DFT results

Within Vashishta (force field), 2H-silicon carbide is found to have an energy relative to the zinc blende structure of 18.92 meV/atom.